DFT results

DFT-r2SCAN predicts that hexagonal TcSb in P63/mmc has a magnetization M of 0.0 Bohr magnetons per atom.